Computed values

Ba₆In₂O [P2₁/c], neutral O-site vacancy, 36-atom cell
functional: DFT-PBEsol
density of states within about 0.4 eV of the Fermi energy: 0.955 states/eV per atom

La₂AgAl₇ [P4mm]
functional: r²SCAN+SOC
density of states within about 0.4 eV of the Fermi energy: 0.345 states/eV per atom

AlB₂ [P3̄m1], Re-for-Al substitution, 1 in 18
functional: r²SCAN+SOC
density of states within about 0.4 eV of the Fermi energy: 0.128 states/eV per atom

Y3Cu9Al2 [C2/m], neutral Y vacancy (18-fold site), 28-atom cell
functional: HSEsol
density of states within about 0.4 eV of the Fermi energy: 0.419 states/eV per atom